Calculated properties

With perturbation theory (r²SCAN), we obtain for orthorhombic SiP2 in Pnma (temperature: 300, bands: hse06, carriers: holes, doping: 19) an AMSET input high-frequency relative permittivity of 7.8.